crystal, system, functional, remark, result
Ti diffusion in fcc Al (bulk), -, r²SCAN, this method missed its lab check, E(substitutional Ti) − E(most stable Ti state there) 0.00 eV; energy of the Ti_Al–v_Al pair above the most favourable Ti configuration there 0.64 eV
product complex (PC) for the ligand exchange MoO₂F₂(g) + BCl₃(g) → MoO₂ClF(g) + BCl₂F(g), total electron spin 0, PW6B95-D3(BJ)//ωB97X-D3(BJ), not checked against measurements, enthalpy at 298 K with respect to the infinitely separated reactants -70.4 kJ mol⁻¹